formula & space group & theory & ionisation energy of a free-standing layer [eV] & vacuum-level shift from one side of a freestanding layer to the other [eV] & theoretical ΔE_g (free-standing 1L − bulk) [eV] & areal magnetization of an isolated monolayer [μB per nm²] & E_exf per unit area [meV Å⁻²] \\
\hline
Bi8 Ge7 Nb1 Te20 & Cm & r²SCAN+rVV10 & 4.35 & 0.01 & 0.07 & 4.7 & 19.5 \\
beta-RhBi2 & - & r²SCAN+rVV10 & 3.77 & 0.00 & 0.00 & 0 & 34.9 \\